Calculations on a (110) slab of B2 ZrCo with RPBE (remark: on (110), C next to Zr, H to Co and Zr) yield a dissociative adsorption barrier of gas-phase CH4 (RPBE) of 0.861 eV and an E_TS for CH4 dissociation in RPBE of 0.86 eV.
With RPBE, we obtain for a (102) slab of orthorhombic Pd4GaSi in Pmc21 (remark: on the PdGa side of (102), next to Pd) a dissociative adsorption barrier of gas-phase CH4 (RPBE) of 1.40 eV, an E_TS for CH4 dissociation in RPBE of 1.40 eV and a final-state energy E_FS for CH4 dissociation (adjacent fragments, RPBE) of 1.11 eV.